Computed values

## Cu3Au-type PtCu$_3$, (111) face, 10.6-Å-thick slab
DFT-PBEsol results
WF: 5.18 eV

## NaLa$_2$C$_3$O$_9$F (P$\bar{6}$m2), S substituting for O (SO) (3-fold site), 1 out of 27
DFT-HSE06 results
lattice parameter along the a axis: 5.113 Å
unit-cell edge length c: 8.803 Å
average nearest-neighbor distance at the doped site: 1.743 Å
relative variation of the volume per atom: 1.730 %

## Rb$_2$PdH$_4$ (P4$_2$/mnm), (100) face, 11.6-Å-thick slab
PET-OMAD-S (machine-learned potential) results
surface energy per unit area: 0.20 J m-2

## TaMoO$_4$ (Cmmm), (100) face, 13.9-Å-thick slab
DFT-r2SCAN results
density of states within about 0.2 eV of the Fermi energy: 0.462 states/eV per atom

## Sn$_2$HgBi$_2$ (P$\bar{1}$)
DFT-HSE06 results
calculated band-gap energy: 0.00 eV

## YCuOSe (P4/nmm), Li substituting for Cu, 1 in 8
r²SCAN+D3(BJ)-ATM results
substitutional energy: -1.97 eV

## Pd$_4$AuCu (P4/mmm)
DFT-PBEsol results
density of states within about 0.2 eV of the Fermi energy: 1.308 states/eV per atom
arithmetic mean of the Voigt and Reuss shear moduli: 52.79 GPa
VRH-averaged elastic modulus E: 145.2 GPa
elastic stiffness constant C$_{11}$: 285.1 GPa
elastic stiffness constant C$_{12}$: 125.5 GPa
elastic stiffness constant C$_{13}$: 175.4 GPa

## Sc$_2$C (P$\bar{3}$m1), (10$\bar{1}$0) face, 8.5-Å-thick slab
SevenNet-l3i5 (machine-learned potential) results
surface energy per unit area: 1.11 J m-2

## Zr5Ti3N4 (Pmm2), neutral H interstitial, 36-atom cell
HSEsol results
density of states within about 0.4 eV of the Fermi energy: 0.365 states/eV per atom

## Zr$_3$PtPd$_2$Zn$_3$ (P$\bar{6}$2m)
DFT-PBEsol results
wavenumber of the lowest-lying optical phonon at the Brillouin zone centre (negative if imaginary): 94.63 cm^-1

## In$_2$SbTe (P4/mmm), (110) face, 6.1-Å-thick slab
DFT-PBEsol results
WF: 4.62 eV

## Ti$_6$AuAs$_2$ (P31m), neutral C at an interstitial site (C$_{\mathrm{i}}$), 27-atom host supercell
DFT-PBEsol results
density of states within about 0.4 eV of the Fermi energy: 0.742 states/eV per atom